Calculated properties

crystal; space group; case; theory; energy relative to the unstrained structure [meV atom⁻¹]; direction-averaged in-plane stress σip (positive for tension) [GPa]
L12 YPt3; Pm-3m; +2% biaxial strain in the (001) plane; PET-OMAD-S (machine-learned potential); 9.138; 4.258
InAlP2; P-4m2; +0.8% biaxial strain in the (100) plane; PET-OMat-S (machine-learned potential); 1.334; 1.131